r2SCAN+rVV10 run on CoFBr (P21/m) (remark: without LO-TO splitting) finished: highest zone-center phonon = 380 cm-1